Calculated properties

Ru solute at the Rh Σ5(310)[001] STGB (fcc), 1.09 solute atoms/nm²; DFT-PBEsol (remark: the same calculation in r2SCAN missed its lab check); segregation energy from its most stable site in bulk Rh (negative if bound) (most stable site) -0.09 eV